Calculated properties

crystal, case, method, remark, segregation energy from the sixth atomic layer to the second atomic layer (a fourfold site) (negative if favourable) [eV], segregation energy from the sixth atomic layer to the second atomic layer (a threefold site) (negative if favourable) [eV], "segregation energy from the sixth to the fourth atomic layer, negative if favourable [eV]"
adsorbate-free GaAs(001)-β2(2×4), "neutral Al atom on Ga's site, 2.55 nm² surface cell", r²SCAN+rVV10, this method missed its lab check, 0.03, 0.26, 0.01
adsorbate-free GaAs(111)A in its (2×2) phase, "neutral P atom on As's site, 1.66 nm² surface cell", RPBE//r²SCAN+rVV10, r2SCAN+rVV10 missed its lab check, 0.11, 0.23, 0.05
adsorbate-free GaAs(001)-β2(2×4), "neutral Zn atom on Ga's site, 2.55 nm² surface cell", r²SCAN+rVV10, this method missed its lab check; a carrier lies partly on the slab's underside; may include the trapping of the dopant's carrier, 0.16, -0.23, -0.16